Computed values

* methylated amorphous SiO2 (a model of SiOCH), with 2.8 Si-CH3 and 1.4 OH per nm², inhibitor layer of benzoic acid (bound by PhCOOH + OH* → C7H5O2* + H2O), 1.45 nm² cell: rev-vdW-DF2//r2SCAN+rVV10 (remark: r2SCAN+rVV10 missed its lab check on layers' densities and losses; another form might fill its gaps; one patch of a glass that a learned potential made; the slab may have a lower form; this layer may not form) stepwise reaction energy per added molecule for a coverage increase from 0 to 0.7 molecules/nm² -0.04 eV, stepwise reaction energy per added molecule for a coverage increase from 0.7 to 1.4 molecules/nm² 0.96 eV